Calculated properties

With rev-vdW-DF2, we obtain for the reaction CH3C(O)2CHC(CH2)O* → CH3C(O)2CHC(CH)O* + H* on Ru(10-15) (remark: this method missed its lab check) an E<sub>a</sub> from the adsorbed reactant of 1.08 eV.